Q: What does r2SCAN+rVV10 give for La4AsO2 (space group No. 143)?
A: The E_f is -2.26 eV/atom.

Q: What does r2SCAN+U give for Tc3SnCu3CaO12 (space group No. 59) (remark: the magnetic order is undecided)?
A: The magnetic moment is 0.03 μ_B/atom.

Q: What does r²SCAN give for hawleyite (cadmium sulfide)?
A: The calculated VBM–CBM gap is 1.54 eV.
When it is measured, the band gap is 2.4 eV (sphalerite).

Task: estimate the r²SCAN result for Ba5AuSb3 (space group P63/mcm).
Answer: magnetic moment 0.00 μ_B/atom